First-principles data

bare (111)-oriented copper surface, C atom (in C10H14CuO4; bonded to H and 2 C, and to Cu of the surface) of the adsorbed product of the step Cu(acac)2 → Cu(acac)* + acac*, coverage 1.14 per nm² by PBEsol ΔSCF on r²SCAN+rVV10 geometries (remark: its lab check passed, but had no case like this; the product may have lower forms) → C 1s core-level binding energy (CLBE, Fermi-level reference, aligned to one measured peak) 283.90 eV
amorphous HfO2 with 6.7 OH per nm², C atom (in C2H5Zn; bonded to 3 H and C) of the adsorbed product of the step O-H* + ZnEt2 → O-ZnEt* + C2H6, coverage 0.84 per nm² by PBEsol ΔSCF on r²SCAN+rVV10 geometries (remark: its lab check passed, but had no case like this; one small patch, and a learned potential made the glass; the product may have lower forms) → C 1s core ionization energy (relative to the vacuum level of the surface with no adsorbate, calibrated using one experimental peak) 288.99 eV
chlorinated α-Al2O3(0001) (5.1 terminal Cl/nm², 5.1 bridging OH/nm²), C atom (in C4H10AlO; bonded to H, O and 2 C) of the adsorbed product of the step O-H* + AlMe2(OiPr) → O-AlMe(OiPr)* + CH4, coverage 0.73 per nm² by HSE06 ΔSCF on r²SCAN+rVV10 geometries (remark: its lab check passed, but had no case like this; the product may have lower forms) → C 1s core ionization energy (relative to the vacuum level of the surface with no adsorbate, calibrated using one experimental peak) 293.01 eV
zinc-blende ZnS(110), with one H2S for each top Zn, a third of them split into SH and H, C atom (in C2H6S; bonded to 2 H, C and S) of reacted EtSH (bonded to the surface, from which H2S came loose), coverage 0.82 per nm² by HSE06 ΔSCF on r²SCAN+rVV10 geometries (remark: its lab check passed, but had no case like this; the surface is metastable, as it has a lower form; other products may be lower) → C 1s core ionization energy (relative to the vacuum level of the surface with no adsorbate, calibrated using one experimental peak) 290.48 eV